ordered Ga0.8Al0.2Sb0.6As0.4 in Imm2 / r2SCAN meta-GGA / electron effective mass: 0.04 m_e
ordered LiAl0.5Ga0.5I4 in C2 / DFT (PBEsol) (remark: doubtful: it relaxed to a cell whose proportions differ from the given one's by over 8%) / bulk modulus: 6 GPa